Computed values

crystal	symmetry	case	theory	remark	result
amorphous C96H54 (a-C:H, [H] = 36 at.%)	-	reaction C=C + HF → C(F)-CH of one molecule with one C=C bond, at one 1.35 Å bond picked as typical, with the attacked C bonded to 3 C, and the double bond's other C to 1 H and 2 C at angles of 120° and 124° to the bond	transition-state theory on r²SCAN+rVV10	not checked against measurements; the glass is a bond-switching model; no tunnelling or back reaction	log10 prefactor (s⁻¹, incl. ZPE term, 25 °C) 12.7; log10 of the reaction rate constant k in s⁻¹ at 400 °C, starting from the molecular precursor state beside the bond -3.6; log10 per-bond rate (s⁻¹, equilibrated with 1 bar of gas, 400 °C) -6.9; log10 prefactor (s⁻¹, incl. ZPE term, 400 °C) 12.2; log10 of the reaction rate constant k in s⁻¹ at 900 °C, starting from the molecular precursor state beside the bond 2.9; log10 per-bond rate (s⁻¹, equilibrated with 1 bar of gas, 900 °C) -1.4
Cu1 Hf5 Sb3	P6_3/mcm	structure optimized with r2SCAN	LAK + Boltzmann transport with a constant mean free path	the same calculation in r2SCAN missed its lab check; so anisotropic that a polycrystal's value can lie far from the mean	nH(295 K) from the magnitude of the mean Hall coefficient 1.43 ×10²² cm⁻³; Hall mobility at 295 K divided by the mean free path in nm 1.97 cm²/(V s)
disilicon dinitride oxide (Si2N2O)	Cmc2_1	fluorine–phosphorus defect pair (F_O–P_Si), defect charge of -2	DFT (r2SCAN)	-	Q_N (Bader, single atom at r = 4.4 Å from the defect centre) -2.31 e
Mg2Ni3Si Laves phase	-	-	PBEsol + Boltzmann transport	the same calculation in r2SCAN missed its lab check	ρph along the a axis at 373 K 31.7 μΩ·cm; phonon-limited electrical resistivity along c at 373 K 8.99 μΩ·cm; direction-averaged phonon-limited resistivity at 373 K 17.2 μΩ·cm
the aqueous cleavage of the Si-N bond of Si(OH)3-NHSiF3 (a cluster model of silicon nitride) by acid hydrolysis with H3O⁺	-	3 further explicit waters, etchant at 1 mol/L, associative path	ωB97M-V/SMD//B3LYP-D4	this method missed its lab check; the change with temperature is unreliable; probably too high, as the hydronium must stay beside the bond; ωB97M-V's Si-N barriers are far below those from measured etch rates	effective activation Gibbs energy at 80 °C (maximum rise above the lowest preceding minimum, reactants included) 91.6 kJ mol⁻¹; log10 of the pseudo-first-order Eyring rate constant per bond in s⁻¹ at 80 °C and 1 mol/L etchant -0.7; effective activation Gibbs energy at 160 °C (maximum rise above the lowest preceding minimum, reactants included) 106.9 kJ mol⁻¹; log10 of the pseudo-first-order Eyring rate constant per bond in s⁻¹ at 160 °C and 1 mol/L etchant 0.1
Cl_Se in free-standing monolayer 2H-WSe2 under 4% biaxial tensile strain	-	-	r²SCAN+rVV10	depends on the cell's size; a lower bound, as the guest's own compounds aren't counted; not checked against measurements	formation energy in charge state 0, W-rich conditions, with Cl in equilibrium with Cl2 gas 0.12 eV; formation energy in charge state 0, Se-rich conditions, with Cl in equilibrium with Cl2 gas 0.86 eV
reactant complex of the gas-phase abstraction Ni(acac)2 + CH3 → Ni(CH3C(O)CHC(CH2)O)(acac) + CH4	-	quartet; acac: acetylacetonate	ωB97M-V//ωB97X-D3(BJ)	not checked against measurements; a ground state's spin is unsure	relative enthalpy at 298 K (vs. separated reactants) -7.9 kJ mol⁻¹
Sr in place of Hf paired with a vacancy of O at the 180° domain wall on (010) in polar orthorhombic (Pca21) Hf0.5Zr0.5O2	-	with the tetragonal pattern kept and the polar layers in register, cations ordered in planes that alternate along c, charge 0, defect at (0, 0, 0) and (0.25, -0.25, 0.25) of the non-polar parent's cell, 3-fold O site, one defect per 53 Å² of wall	PBEsol on r²SCAN+rVV10 geometries	not checked against measurements; the defect partly reverses its neighbours; the defect changes its form as the wall passes; a layer can be half reversed, so the wall's places are only nominal; the wall slides freely from some places; a lower form on the path isn't counted	energy of attraction between the defect and the domain wall (negative if they repel) 0.424 eV